Computed values

According to DFT (PBE), ordered Ta1.5Nb0.5O5 (Amm2) (uniaxial [100] strain of +0.5%) has an electron effective mass of 0.86 m_0.

At the DFT (PBE) level, Ti2BiKO6 (Amm2) (remark: doubtful) shows an electron effective mass of 2.64 m_0.

At the DFT (PBEsol) level, CrAgS2 (R3m) (uniaxial [1-100] strain of +1.5%) (remark: doubtful) shows an electron effective mass of 0.68 m_0.

According to DFT (PBE), ordered CdS0.125Se0.875 (Pm) ([100]–[010] shear strain: +1.5%) has an electron effective mass of 0.08 m_0.

According to DFT (PBE), ordered Hf0.25Ti0.75O2 (Cm) ((001) biaxial strain, ε = -2.25%) has an electron effective mass of 1.22 m_0.

At the DFT (PBEsol) level, Ti2ZrPb3O9 (Pm) (remark: doubtful) shows an electron effective mass of 1.00 m_0.

At the TPSS level, a nanosheet of GeSb2Se2Te2 (+1.5% in-plane biaxial strain) shows an electron effective mass of 0.12 m_0.

According to DFT (PBEsol), SnHfSrBaO6 (P4_2/mmc) (-4.5% biaxial strain in (001), no Poisson relaxation) has an electron effective mass of 0.43 m_0.

According to WC, Cu3CsS2 (P-3m1) has an electron effective mass of 0.45 m_0.

According to DFT (PBEsol), TiGeO4 (Pnc2) (using the SnGeO4 cell parameters) has an electron effective mass of 1.23 m_0.

At the RPBE level, Si2As3PO14 (P1) (+2% biaxial strain in the (001) plane) shows an electron effective mass of 0.48 m_0.

At the DFT (PBEsol) level, ordered Ge0.7Si0.3 (R3m) (remark: doubtful) shows an electron effective mass of 0.13 m_0.

At the DFT (PBEsol) level, ordered Cd0.5Zn0.5S0.2Te0.8 (Cm) ((100) biaxial strain, ε = +2%) shows an electron effective mass of 0.08 m_0.

At the WC level, monoclinic NiP2 (C2/c) (+1.6% biaxial strain in the (100) plane) (remark: doubtful: the gap is so narrow that the bands may be inverted) shows an electron effective mass of 0.10 m_0.

At the r2SCAN+D4 level, matlockite-type BaFCl (at p = 3 GPa) shows an electron effective mass of 0.53 m_0.

At the DFT (PBE) level, AuReO4 (I41/a) (remark: doubtful) shows an electron effective mass of 0.91 m_0.

At the DFT (PBEsol) level, ordered Mg0.5Zn0.5SnO3 (R3) (using the CdZnSn2O6 cell parameters) shows an electron effective mass of 0.20 m_0.

At the r2SCAN meta-GGA level, Sn3Ti2O10 (Cmmm) shows an electron effective mass of 0.90 m_0.

According to r2SCAN+D3(BJ), InSbSe3 (R3m) has an electron effective mass of 0.19 m_0.

At the PBE+D3(BJ) level, ordered SnS1.25Se0.75 (P3m1) shows an electron effective mass of 0.35 m_0.

According to DFT (PBE), Zn5MgS6 (Cm) (at p = 2 GPa) has an electron effective mass of 0.19 m_0.

At the DFT (PBE) level, SnHfPb2O6 (P4/mmm) shows an electron effective mass of 0.30 m_0.

At the r2SCAN meta-GGA level, LiNaSiH6 (F-43m) shows an electron effective mass of 0.48 m_0.

At the DFT (PBEsol) level, ordered YTa0.5Nb0.5O4 (Immm) shows an electron effective mass of 0.97 m_0.